Bi3LaTe6 [P2_1/m, no. 11], La vacancy defect; HSE06; transition level above valence band (+1/-1) 0.13 eV; transition level below conduction band (+1/-1) 1.00 eV; transition level above valence band (-1/-3) 0.38 eV; transition level below conduction band (-1/-3) 0.75 eV
zirconium dioxide [P4_2/nmc, no. 137], O-site C; r2SCAN with HSE06 band edges; unpaired electrons (charge +4) 0.00; unpaired electrons (charge +2) 0.00; unpaired electrons (charge +1) 1; unpaired electrons (charge 0) 0.00; unpaired electrons (charge -2) 0.00
MgCaSe2 [R-3m, no. 166], Ca-site Pr, growth conditions giving the lowest defect formation energy; r2SCAN with HSE06 band edges (remark: further charges may be stable); formation energy with Fermi level in mid gap -0.27 eV
Sc7CoCl12 [R-3, no. 148], (31-42) facet, Sc termination above CoSc5Cl12; r2SCAN; tensile surface stress averaged over directions 0.6 N/m
antimony(III) telluride [P-3m1, no. 164]; r2SCAN+rVV10; exfoliation energy 18.9 meV/Å²; exfoliation energy 60 meV/atom; exfoliation energy from a better stacking 20.5 meV/Å²
copper monofluorophosphate [P-1, no. 2], (111) facet, OF termination above Cu, from the bulk band edges; r2SCAN; electron affinity 5.76 eV
luzonite Ga3AlAs4 [P-43m], Al vacancy; r2SCAN with HSE06 band edges; unpaired electrons (charge +3) 0.00; unpaired electrons (charge +1) 0.00; unpaired electrons (charge -1) 2; unpaired electrons (charge -2) 1; unpaired electrons (charge -3) 0.00
alpha-strontium cyanamide, Cu at an interstitial site, growth conditions giving the lowest defect formation energy; r2SCAN with HSE06 band edges; formation energy with Fermi level at valence band top (charge +2) -0.20 eV; formation energy with Fermi level at valence band top (charge +1) -0.02 eV; formation energy with Fermi level at valence band top (charge 0) 3.55 eV; formation energy with Fermi level at valence band top (charge -1) 7.36 eV
phi-In2Ag [I4/mcm, no. 140], (110) facet, a half-occupied layer of In termination above In; r2SCAN; tensile surface stress averaged over directions 0.5 N/m
CuBO2 [I-42d, no. 122], Cu vacancy defect; r2SCAN with HSE06 band edges (remark: further charges may be stable; Its formation energy is below zero at every Fermi level, so either the crystal takes up this defect in bulk, or a competing phase that would limit it isn't listed); unpaired electrons (charge 0) 1; unpaired electrons (charge -1) 0.00
ordered Sc0.125Ga0.875N [Cm, no. 8], Sc-site Zr; HSE06; transition level above valence band (+1/0) 3.36 eV; transition level below conduction band (+1/0) 0.03 eV
ZnGexSi1−xAs2 (x = 0.893) [I-42d, no. 122], randomly mixed alloy; r2SCAN; mixing energy 0.4 meV/atom; interaction parameter 0.017 eV per shared site; density 5.24 g/cm³; volume above Vegard's law 0.0 %
KCN [Pmmn], (101) surface, ending in CN over K; r2SCAN; surface energy 0.13 J/m²
4H-silicon carbide, Si-site Ga complexed with Si-site vanadium; r2SCAN; lowest energy found relative to the nearest pair (charge 0, 4.36 Å apart) 0.27 eV
PtSe2 [R-3m]; r2SCAN+rVV10; layer ionisation energy 5.96 eV; layer electron affinity 4.39 eV; layer thickness between outermost nuclei 2.65 Å; layer strain when freed -0.2 %; layer spacing in the crystal 5.76 Å; shortest contact between layers 3.77 Å
La5Sb3 [P63/mcm], (10-10) surface, ending in Sb over La; r2SCAN+rVV10; surface energy 0.96 J/m²